DFT results

Within GGA-PBE, the neutral v_Sn defect (next to 2 S and 4 Se) in a sheet of TaSn₂S₃Se₃ (simulation box of 27 atoms) is found to have a density of electronic states g(E) within roughly 0.4 eV on either side of the Fermi level of 0.211 states/eV per atom.
LaFeSi (space group P4/nmm) was studied in r2SCAN+rVV10, where its density of electronic states g(E) within roughly 0.4 eV on either side of the Fermi level equals 0.761 states/eV per atom.